DFT results

Calculations on SrCu4Ag (space group F-43m) with r2SCAN yield a DOS near E<sub>F</sub> (about ±0.2 eV) of 0.556 states/eV per atom, a Drude plasma energy ħω_p averaged over directions of 4.458 eV and an orientation-averaged ρλ product of 15.26 10⁻¹⁶ Ω m².

Calculations on chalcopyrite CuGaTe2 (space group I-42d) (+1.5% uniaxial strain along [110]) with MACE-MPA-0+D3(BJ) (machine-learned potential) yield a lowest Γ-point phonon frequency excluding acoustic modes (imaginary reported as negative) of 57.11 1/cm.

With AM05, we obtain for ordered Hf<sub>0.5</sub>Zr<sub>0.5</sub>Mn<sub>2</sub> (space group F-43m) a DOS near E<sub>F</sub> (about ±0.2 eV) of 1.099 states/eV per atom, a spin polarization P close to the Fermi level of 35.44 % and a maximum local spin moment of 0.751 μB.

With DD-RSH-CAM, we obtain for Cd3SnS4 (space group I-42m) a computed lowest direct band-gap energy E<sub>dir</sub> of 2.668 eV.